Q: What does r²SCAN on PBEsol geometries give for randomly placed O atoms on N sites in Ta2N (P-3m1) (3.0 per 100 lattice sites, or 9% of the N sites)?
A: The approximate Ta share of the projected DOS at the Fermi level is 95 %, the approximate N share of the projected DOS at the Fermi level is 4 % and the approximate O share of the projected DOS at the Fermi level is 1 %.